Computed values

We ran LAK on r2SCAN geometries on a Zn atom (bonded to 3 O at 1.86 to 2.09 Å) in a-Ga-Zn-O (cation ratio Ga:Zn = 1:1) (defect-free, quenched sample 6) (remark: such values missed their lab check; a learned potential made the glass) and found that its ⁶⁷Zn NQCC (C_Q) is 47.2 MHz.

We ran LAK on r2SCAN geometries on a Zn atom (bonded to 4 O; to 5 O without the defect; 3.17 Å from the defect) at interstitial H (charge -1; as H on metal; nearest metals Zn at 1.8 Å, In at 1.9 Å, In at 2.3 Å, Zn at 2.8 Å and Zn at 3.2 Å) in a-In-Zn-O (cation ratio In:Zn = 1:2) (remark: such values missed their lab check; a learned potential made the glass; usually not the lowest form at this charge; includes a lasting rearrangement of the glass; the sign means little, as η is near 1) and found that its ⁶⁷Zn NQCC (C_Q) is 26.5 MHz.

We ran LAK on r2SCAN geometries on a Zn atom (bonded to 5 O at 1.94 to 2.22 Å) in a-In-Zn-O (cation ratio In:Zn = 1:1) (defect-free, quenched sample 7) (remark: such values missed their lab check; a learned potential made the glass; the sign means little, as η is near 1) and found that its ⁶⁷Zn NQCC (C_Q) is 30.8 MHz.

When a Zn atom (bonded to 4 O; 3.25 Å from the defect) at an O vacancy (charge +2; the missing O was bonded to 2 In and 1 Ga; nearest metals In at 1.4 Å, In at 2.5 Å, Zn at 2.9 Å, Ga at 3.0 Å and Zn at 3.3 Å) in a-In–Ga–Zn–O with cation ratio In:Ga:Zn = 5:1:3 is calculated with HSE06 on r2SCAN geometries (remark: such values missed their lab check; a learned potential made the glass; includes a lasting rearrangement of the glass), the ⁶⁷Zn NQCC (C_Q) is 21.0 MHz.

We ran r2SCAN with semicore states on a Zn atom (bonded to 4 O at 1.93 to 2.06 Å) in a-Ga-Zn-O (cation ratio Ga:Zn = 5:1) (defect-free, quenched sample 5) (remark: such values missed their lab check; a learned potential made the glass) and found that its ⁶⁷Zn NQCC (C_Q) is 25.6 MHz.

When a Zn atom (bonded to 4 O; 3.51 Å from the defect) at an O vacancy holding one H (charge -1; as H on metal; the missing O was bonded to 1 In and 3 Zn; nearest metals Zn at 1.9 Å, Zn at 2.0 Å, Zn at 2.1 Å, In at 2.6 Å and Zn at 3.1 Å) in a-In-Zn-O (cation ratio In:Zn = 1:5) is calculated with r2SCAN (remark: such values missed their lab check; a learned potential made the glass; metals trap two of the electrons, and in HSE06 such forms are almost never as stable as charge +1), the ⁶⁷Zn NQCC (C_Q) is 19.0 MHz and the asymmetry ηQ of the quadrupole coupling tensor is 0.58.

We ran LAK on r2SCAN geometries on a Zn atom (bonded to 4 O; 3.25 Å from the defect) at interstitial H (charge -1; as a hydroxyl; nearest metals Zn at 2.5 Å, Zn at 2.6 Å, Zn at 2.7 Å, Zn at 2.7 Å and Zn at 2.8 Å) in a-In-Zn-O (cation ratio In:Zn = 1:3) (remark: such values missed their lab check; a learned potential made the glass; it may ionize in a larger cell; metals trap two of the electrons, and in HSE06 such forms are almost never as stable as charge +1; includes a lasting rearrangement of the glass) and found that its ⁶⁷Zn NQCC (C_Q) is -22.1 MHz.

We ran r2SCAN on a Zn atom (bonded to 4 O; 3.74 Å from the defect) at interstitial H (charge -1; as a hydroxyl; nearest metals Zn at 2.5 Å, In at 2.5 Å, Zn at 2.5 Å, In at 2.9 Å and Zn at 3.1 Å) in amorphous In-Zn oxide (In:Zn = 2:1) (remark: such values missed their lab check; a learned potential made the glass; it may ionize in a larger cell; metals trap two of the electrons, and in HSE06 such forms are almost never as stable as charge +1) and found that its ⁶⁷Zn NQCC (C_Q) is 17.8 MHz and its asymmetry ηQ of the quadrupole coupling tensor is 0.84.

When a Zn atom (bonded to 4 O at 1.98 to 2.03 Å) in a-In–Ga–Zn–O with cation ratio In:Ga:Zn = 1:3:6 (defect-free, quenched sample 8) is calculated with r2SCAN with semicore states (remark: such values missed their lab check; a learned potential made the glass), the ⁶⁷Zn NQCC (C_Q) is -15.8 MHz.

When a Zn atom (bonded to 4 O; 3.06 Å from the defect) at an O vacancy (charge +2; the missing O was bonded to 2 In and 2 Zn; nearest metals Zn at 2.1 Å, In at 2.2 Å, In at 2.4 Å, Zn at 3.1 Å and In at 3.8 Å) in a-In–Ga–Zn–O with cation ratio In:Ga:Zn = 3:1:1 is calculated with HSE06 on r2SCAN geometries (remark: such values missed their lab check; a learned potential made the glass), the ⁶⁷Zn NQCC (C_Q) is -19.4 MHz.

We ran LAK on r2SCAN geometries on a Zn atom (bonded to 4 O; 1.74 Å from the defect) at an O vacancy with two H 3.6 and 3.9 Å away (charge +2; as one H on metal and a hydroxyl; the missing O was bonded to 1 In and 3 Zn; the metals nearest to the vacant site are Zn at 1.7 Å, Zn at 2.2 Å, Zn at 2.2 Å, In at 2.5 Å and Zn at 3.0 Å) in amorphous In-Ga-Zn oxide (In:Ga:Zn = 2:1:3) (remark: such values missed their lab check; a learned potential made the glass) and found that its ⁶⁷Zn NQCC (C_Q) is 20.5 MHz.

When a Zn atom (bonded to 4 O; 3.00 Å from the defect) at an O vacancy (charge +2; the missing O was bonded to 4 Zn; nearest metals Zn at 2.1 Å, Zn at 2.4 Å, Zn at 2.5 Å, Zn at 2.5 Å and Zn at 3.0 Å) in amorphous Ga-Zn oxide (Ga:Zn = 1:5) is calculated with HSE06 on r2SCAN geometries (remark: such values missed their lab check; a learned potential made the glass), the ⁶⁷Zn NQCC (C_Q) is 25.3 MHz.

When a Zn atom (bonded to 4 O; 2.87 Å from the defect) at interstitial H (charge -1; as a hydroxyl; nearest metals Zn at 2.3 Å, Zn at 2.5 Å, Zn at 2.5 Å, Zn at 2.6 Å and Zn at 2.9 Å) in a-In–Ga–Zn–O with cation ratio In:Ga:Zn = 1:1:4 is calculated with HSE06 on r2SCAN geometries (remark: such values missed their lab check; a learned potential made the glass; metals trap two of the electrons, and in HSE06 such forms are almost never as stable as charge +1; includes a lasting rearrangement of the glass), the ⁶⁷Zn NQCC (C_Q) is 18.6 MHz.

We ran r2SCAN on a Zn atom (bonded to 4 O; 3.40 Å from the defect) at interstitial H (charge -1; as H on metal; nearest metals Ga at 1.6 Å, Zn at 1.8 Å, Ga at 3.0 Å, Ga at 3.1 Å and Ga at 3.2 Å) in a-Ga-Zn-O (cation ratio Ga:Zn = 2:1) (remark: such values missed their lab check; a learned potential made the glass; usually not the lowest form at this charge; includes a lasting rearrangement of the glass) and found that its ⁶⁷Zn NQCC (C_Q) is -34.9 MHz and its asymmetry ηQ of the quadrupole coupling tensor is 0.41.

We ran LAK on r2SCAN geometries on a Zn atom (bonded to 4 O; 3.97 Å from the defect) at an O vacancy holding one H (charge -1; as H on metal; the missing O was bonded to 1 Ga and 2 Zn; nearest metals Zn at 1.3 Å, Zn at 2.0 Å, Ga at 2.7 Å, Ga at 3.2 Å and Ga at 3.4 Å) in amorphous Ga-Zn oxide (Ga:Zn = 1:2) (remark: such values missed their lab check; a learned potential made the glass; metals trap two of the electrons, and in HSE06 such forms are almost never as stable as charge +1) and found that its ⁶⁷Zn NQCC (C_Q) is 22.3 MHz.

When a Zn atom (bonded to 4 O; 3.34 Å from the defect) at an O vacancy holding two H (charge +2; as one H on metal and a hydroxyl; the missing O was bonded to 1 In, 1 Ga and 1 Zn; nearest metals Zn at 1.9 Å, Ga at 2.1 Å, In at 2.9 Å, Ga at 3.3 Å and Ga at 3.3 Å) in a-In–Ga–Zn–O with cation ratio In:Ga:Zn = 1:2:1 is calculated with HSE06 on r2SCAN geometries (remark: such values missed their lab check; a learned potential made the glass), the ⁶⁷Zn NQCC (C_Q) is -31.7 MHz.

When a Zn atom (bonded to 4 O; 3.44 Å from the defect) at interstitial H (charge +1; as a hydroxyl; nearest metals In at 2.4 Å, In at 2.6 Å, Ga at 3.0 Å, In at 3.1 Å and In at 3.3 Å) in a-In–Ga–Zn–O with cation ratio In:Ga:Zn = 3:2:1 is calculated with HSE06 on r2SCAN geometries (remark: such values missed their lab check; a learned potential made the glass), the ⁶⁷Zn NQCC (C_Q) is -18.8 MHz.

When a Zn atom (bonded to 4 O; 2.47 Å from the defect) at an O vacancy (charge +2; the missing O was bonded to 1 In and 3 Zn; nearest metals Zn at 2.0 Å, Zn at 2.5 Å, In at 2.5 Å, Zn at 2.9 Å and Zn at 3.2 Å) in amorphous InGaZnO4 of low density (4.75 g/cm³) is calculated with r2SCAN (remark: such values missed their lab check; a learned potential made the glass), the ⁶⁷Zn NQCC (C_Q) is -40.5 MHz and the asymmetry ηQ of the quadrupole coupling tensor is 0.88.

When a Zn atom (neighbours O at 1.91, 1.97, 2.01 and 2.05 Å; nearest metal Ga at 2.85 Å; 1.71 Å from the defect) at an O vacancy (charge +2; the missing O was bonded to 1 In, 1 Ga and 1 Zn; nearest metals Zn at 1.7 Å, Ga at 1.9 Å, In at 2.3 Å, Ga at 3.5 Å and Ga at 3.8 Å) in a-In–Ga–Zn–O with cation ratio In:Ga:Zn = 2:3:1 is calculated with HSE06 on r2SCAN geometries (remark: such values missed their lab check; a learned potential made the glass), the ⁶⁷Zn NQCC (C_Q) is -26.2 MHz and the asymmetry ηQ of the quadrupole coupling tensor is 0.54.

When a Zn atom (bonded to 5 O; 3.39 Å from the defect) at an O vacancy (charge +2; the missing O was bonded to 2 In and 1 Zn; nearest metals In at 2.3 Å, Zn at 2.4 Å, In at 2.6 Å, Zn at 2.9 Å and In at 3.1 Å) in a-In–Ga–Zn–O with cation ratio In:Ga:Zn = 4:1:1 is calculated with LAK on r2SCAN geometries (remark: such values missed their lab check; a learned potential made the glass), the ⁶⁷Zn NQCC (C_Q) is 9.5 MHz.

We ran HSE06 on r2SCAN geometries on a Zn atom (bonded to 4 O; 3.37 Å from the defect) at interstitial H (charge -1; as a hydroxyl; nearest metals Zn at 2.6 Å, In at 2.7 Å, Ga at 2.8 Å, Zn at 2.8 Å and In at 2.8 Å) in a-In–Ga–Zn–O with cation ratio In:Ga:Zn = 5:1:6 (remark: such values missed their lab check; a learned potential made the glass; it may ionize in a larger cell; metals trap two of the electrons, and in HSE06 such forms are almost never as stable as charge +1) and found that its ⁶⁷Zn NQCC (C_Q) is 21.2 MHz.

We ran LAK on r2SCAN geometries on a Zn atom (bonded to 4 O; 2.50 Å from the defect) at two interstitial H from a split H2 (charge 0; as one H on metal and a hydroxyl; the metals nearest to either H are In at 1.9 Å, Zn at 2.4 Å, Zn at 2.4 Å, Zn at 2.5 Å and Zn at 2.5 Å) in a-In–Ga–Zn–O with cation ratio In:Ga:Zn = 2:1:2 (remark: such values missed their lab check; a learned potential made the glass) and found that its ⁶⁷Zn NQCC (C_Q) is -25.0 MHz.